Computed values

Within DFT-r2SCAN, an O atom (bonded to 1 Ga and 2 Zn; 3.11 Å from the defect) at an O vacancy (charge 0; the missing O was bonded to 3 Ga; nearest metals Ga at 1.5 Å, Ga at 1.7 Å, Ga at 2.9 Å, Ga at 3.0 Å and Zn at 3.5 Å) in amorphous gallium zinc oxide with an atomic Ga:Zn ratio of 5:1 (remark: not checked against measurements; a learned potential made the glass; with the core hole its sign may differ) is found to have an initial-state chemical shift of the O 1s binding energy from its mean in the defect-free film of -0.51 eV and an initial-state ΔBE(O 1s) vs. the same atom without the defect of 0.03 eV.
Within DFT-r2SCAN, an O atom (bonded to 4 Zn; 3.86 Å from the defect) at an O vacancy (charge 0; the missing O was bonded to 1 Ga and 3 Zn; nearest metals Zn at 1.5 Å, Zn at 1.6 Å, Zn at 1.6 Å, Ga at 2.6 Å and Zn at 3.2 Å) in amorphous gallium zinc oxide with an atomic Ga:Zn ratio of 1:5 (remark: not checked against measurements; a learned potential made the glass; with the core hole its sign may differ) is found to have an initial-state chemical shift of the O 1s binding energy from its mean in the defect-free film of -0.04 eV and an initial-state ΔBE(O 1s) vs. the same atom without the defect of -0.03 eV.
Within DFT-r2SCAN, an O atom (bonded to 4 Zn; 3.26 Å from the defect) (the higher in shift of 2 such) at an O vacancy with one H 3.5 Å away (charge -1; as H on metal; the missing O was bonded to 1 In and 3 Zn; the metals nearest to the vacant site are Zn at 1.5 Å, Zn at 2.0 Å, Zn at 2.1 Å, In at 2.1 Å and In at 3.5 Å) in amorphous In-Zn oxide (In:Zn = 1:3) (remark: not checked against measurements; a learned potential made the glass; it may ionize in a larger cell; metals trap two of the electrons, and in HSE06 such forms are almost never as stable as charge +1; without the cell's charged background, about 0.2 eV higher per unit of positive charge; with the core hole its sign may differ) is found to have an initial-state chemical shift of the O 1s binding energy from its mean in the defect-free film of 0.43 eV and an initial-state ΔBE(O 1s) vs. the same atom without the defect of -0.06 eV.
An O atom (bonded to 2 In and 1 Zn; 3.98 Å from the defect) at interstitial H (charge -1; as a hydroxyl; nearest metals In at 2.4 Å, In at 2.7 Å, In at 2.7 Å, In at 3.3 Å and In at 3.4 Å) in amorphous indium zinc oxide with an atomic In:Zn ratio of 2:1 was studied in DFT-r2SCAN (remark: not checked against measurements; a learned potential made the glass; it may ionize in a larger cell; metals trap two of the electrons, and in HSE06 such forms are almost never as stable as charge +1; without the cell's charged background, about 0.2 eV higher per unit of positive charge; with the core hole its sign may differ), where its initial-state chemical shift of the O 1s binding energy from its mean in the defect-free film equals -0.28 eV and its initial-state ΔBE(O 1s) vs. the same atom without the defect equals 0.32 eV.